Calculated properties

Task: estimate the r²SCAN result for Cr2AlC MAX phase (P63/mmc).
Answer: maximum magnetic moment on an individual atom 1.32 μ_B, magnetisation μ0M 0.00 T, magnitude of the spin polarisation of the Fermi-level density of states 0.00 % and energy of the lowest non-ferromagnetic order relative to the ferromagnetic state -75 meV per magnetic atom

Task: estimate the HSE06 result for PbCdTeO6 (P312).
Answer: calculated minimum direct band gap 2.53 eV

Task: estimate the r²SCAN+rVV10 result for a neutral cadmium vacancy defect (VCd) in InCd2AsTe2 (#31).
Answer: total magnetic moment change ΔM upon vacancy formation 0.00 μ_B

Q: What does the free ion's multiplets give for AlPrO3 (#167)?
A: The free-ion μ_eff of the f ion at 300 K is 3.6 μ_B.